Computed values

Calculations on Pd3P (space group Pnma) (+1.6% uniaxial strain along [010]) with PBEsol yield a density of states within about 0.4 eV of the Fermi level of 0.386 states/eV per atom, an energy relative to the unstrained cell of 1.361 meV/atom and a uniaxial stress, positive in tension of 2.027 GPa.
With GLLB-SC, we obtain for an atomically thin sheet of GeYSbSe$_4$ a theoretical band gap of 2.04 eV.
Calculations on ScAlN$_2$ (space group #123) (+1% isotropic strain within the (110) plane) with PBE (remark: doubtful) yield a mean electronic relative permittivity of 9.311.
Calculations on ZrTaW$_2$Mo$_4$ (space group #166) with PBE (remark: doubtful: it includes the strain energy of another functional's geometry) yield a formation energy of -0.06 eV/atom.
With PBEsol, we obtain for monoclinic Ba$_2$BiTaO$_6$ (-1.5% isotropic strain within the (100) plane) a volume of 15.4 Å³/atom.
Calculations on GeZnSnO4 (space group No. 51) with RPBE (remark: doubtful: so small a gap may close between the k-points) yield a theoretical band gap of 0.08 eV.
Calculations on AlTaSe$_4$ (space group #187) with PBE+D3(BJ) yield a lattice constant a of 3.465 Å, a lattice constant c of 24.00 Å, a density of 6.970 g/cm³, a mean distance to the nearest neighbour of 2.574 Å, a shortest distance from Ta to its first shell of neighbours of 2.602 Å and a longest distance from Ta to its first shell of neighbours of 2.608 Å.
Calculations on Ge4SSeTe2 (space group Pm) with AM05 yield a formation energy of -0.12 eV/atom.
With PBEsol, we obtain for LiNbO3-type ZnGeO3 (space group R3c) (+2% biaxial strain in the (0001) plane, other dimensions held) a mean electron effective mass of 0.20 m_e.
Calculations on TaNb3V2N6 (space group P3m1) with LDA yield a density of states within about 0.4 eV of the Fermi level of 0.183 states/eV per atom.
With SevenNet-l3i5 (machine-learned potential), we obtain for MgZn$_2$O$_3$ (space group #8) an energy relative to the Imm2 order of -0.227 meV/atom.
Calculations on RuHfSr3O7 (space group I4mm, no. 107) (biaxially strained by +1.6% in the (001) plane) with PBE yield a volume of 14.5 Å³/atom.